DFT results

Crystal	Case	Method	Remark	Result
Ba- and Ta-codoped o-ZrO2 (Pca2₁), Ba at 6.25% and Ta at 12.5% of the cation sublattice	zero external stress, single Zr26Ta4Ba2O64 SQS cell, concerted ferroelectric switching by O migration across the cation layers via Pbcm	HSE06 on r2SCAN+rVV10 geometries	-	theoretical band gap (at the transition state) 4.75 eV
ZrO2 in space group Pca2₁ (No. 29)	(011) film at +1% in-plane biaxial strain, single-domain switching via the tetragonal structure	HSE06 on r2SCAN+rVV10 geometries	-	theoretical band gap (at the transition state) 5.86 eV
monoclinic Hf0.5Zr0.5O2 of space group P21/c doped with Al (6.25% of cation sites) and Ti (3.12% of cation sites), compensated by vacancies on 1.56% of O sites	fully relaxed, single Zr15Hf14Al2TiO63 SQS	HSE06 on r2SCAN+rVV10 geometries	not checked against measurements	theoretical band gap (counting any defect levels) 4.95 eV
bilayer of boron phosphide on WSSe (S-W-Se from the bottom) in AbA Cb stacking	stacking order: bottom → top, anions: uppercase, in-plane lattices: strained to match	HSE06 on r2SCAN+rVV10 geometries	not checked against measurements	theoretical band gap 1.02 eV
Y/W-codoped HfO2 in the antipolar Pbca phase, 6.25 cation% Y and 3.12 cation% W	fully relaxed, single Hf29Y2WO64 SQS	HSE06 on r2SCAN+rVV10 geometries	not checked against measurements	theoretical band gap (counting any defect levels) 4.00 eV
rock salt AlN with As on 2.08% of the anion sites	σ = 0, Al48N47As supercell	LDA	the same calculation in HSE06 missed its lab check	theoretical band gap (counting any defect levels) 3.77 eV
barium-doped Hf0.5Zr0.5O2, antipolar orthorhombic phase (Pbca), 3.12% of cation sites doped, 1.56% of oxygen sites vacant as compensation	on a (111) polar-phase template at -1% epitaxial strain, in its own energetically favored orientation, one Zr16Hf15BaO63 quasirandom configuration	HSE06 on r2SCAN+rVV10 geometries	not checked against measurements	theoretical band gap (counting any defect levels) 5.55 eV
tetragonal-phase Hf0.5Zr0.5O2 (P42/nmc) with substitutional carbon on 3.12% of the anion sublattice and 3.12% of oxygen sites left empty as compensating vacancies	fully relaxed, single Hf16Zr16C2O60 SQS	HSE06	not checked against measurements; the tetragonal cell is distorted, and is tetragonal only on average	theoretical band gap (counting any defect levels) 3.92 eV
NaTaO3 with the perovskite structure	(110) epilayer, -2% equibiaxial strain, Pnma	DD-PBE0 on r2SCAN+rVV10 geometries	not checked against measurements	theoretical band gap 4.60 eV
Al0.67Sc0.33N:Ca,Si (8.33 and 8.33 cat%, respectively), layered hexagonal structure with the layers fixed flat	fully relaxed, single Al24Sc16Si4Ca4N48 SQS	r2SCAN	the same calculation in HSE06 missed its lab check	theoretical band gap (counting any defect levels) 1.78 eV
polar orthorhombic (Pca21) Hf0.5Zr0.5O2 with Lu on 6.25% of the cation sites and compensating vacancies on 1.56% of the O sites	clamped to the polar phase's (111) plane at 0% biaxial strain, in its own lowest orientation, one quasi-random Hf15Zr15Lu2O63 cell	HSE06 on r2SCAN+rVV10 geometries	not checked against measurements	theoretical band gap (counting any defect levels) 4.93 eV
rock salt GaN with Be on 12.5% of the cation sites and Hf on 12.5% of the cation sites	stress-free, one quasi-random Ga36Be6Hf6N48 cell	HSE06 on r2SCAN+rVV10 geometries	this method missed its lab check	theoretical band gap (counting any defect levels) 2.84 eV
rock salt ZnO with Li on 16.7% of the cation sites and Al on 16.7% of the cation sites	stress-free, one quasi-random Zn32Li8Al8O48 cell	HSE06 on r2SCAN+rVV10 geometries	this method missed its lab check	theoretical band gap (counting any defect levels) 3.50 eV
zinc blende ZnO with Na on 4.17% of the cation sites and B on 4.17% of the cation sites	stress-free, one quasi-random Zn44Na2B2O48 cell	HSE06 on r2SCAN+rVV10 geometries	this method missed its lab check	theoretical band gap (counting any defect levels) 2.17 eV
GaN:Zn,Si (16.7 and 16.7 cat%, respectively), layered hexagonal structure with the layers fixed flat	ε_xx = ε_yy = 0% referred to the wurtzite phase's (0001) plane, one SQS realization, Ga32Zn8Si8N48	HSE06 on r2SCAN+rVV10 geometries	this method missed its lab check	theoretical band gap (counting any defect levels) 2.71 eV
lanthanum- and potassium-codoped perovskite SrZrO3, 1 La and 1 K for Sr per 8 formula units	lowest-energy ordering sampled, stress-free Pm structure	DD-PBE0 on r2SCAN+rVV10 geometries	not checked against measurements	theoretical band gap 5.79 eV
6-layer WSe2 slab with layer registry AbA BcB CaC AbA BcB AbA, anions in capitals	site order: bottom to top, uppercase = anion	HSE06 on r2SCAN+rVV10 geometries	not checked against measurements	theoretical band gap 1.57 eV
t-HfO2 (space group P42/nmc) with 3.12% of the anion sites occupied by Se	σ = 0, Hf32O62Se2 supercell	r2SCAN+rVV10	not checked against measurements; the tetragonal cell is distorted, and is tetragonal only on average	theoretical band gap (counting any defect levels) 3.25 eV
anatase TiO2/HfO2 (001) superlattice	C2/c phase, 2/1 cation-layer periodicity, no external stress	DD-PBE0 on r2SCAN+rVV10 geometries	not checked against measurements	theoretical band gap 4.00 eV
Sc-substituted polar orthorhombic HfO2 with Sc on 6.25% of cation sites and 1.56% of the O sites vacant to compensate it	on a (111) polar-phase template at +2% epitaxial strain, in its own energetically favored orientation, one Hf30Sc2O63 quasirandom configuration	r2SCAN	not checked against measurements	theoretical band gap (counting any defect levels) 4.06 eV
Mg and Ti co-doped wurtzite GaN (16.7% and 16.7% of cation sites, respectively)	(0001) film, equibiaxial strain +2%, one SQS realization, cell contents Ga32Mg8Ti8N48	r2SCAN	the same calculation in HSE06 missed its lab check	theoretical band gap (counting any defect levels) 1.93 eV
ZB AlN containing 16.7% boron and 16.7% gadolinium (cation basis)	fully relaxed, single Al32B8Gd8N48 SQS	HSE06 on r2SCAN+rVV10 geometries	this method missed its lab check; 4f levels left out	theoretical band gap (counting any defect levels) 2.91 eV
polar orthorhombic (Pca21) Hf0.5Zr0.5O2 with La on 12.5% of the cation sites and compensating vacancies on 3.12% of the O sites	clamped to the polar phase's (001) plane at -2% biaxial strain, in its own lowest orientation, one quasi-random Hf14Zr14La4O62 cell	HSE06 on r2SCAN+rVV10 geometries	not checked against measurements	theoretical band gap (counting any defect levels) 5.42 eV
GaN:Sr,Ge (4.17 and 4.17 cat%, respectively), layered hexagonal structure with the layers fixed flat	fully relaxed, single Ga44Sr2Ge2N48 SQS	HSE06 on r2SCAN+rVV10 geometries	this method missed its lab check	theoretical band gap (counting any defect levels) 2.46 eV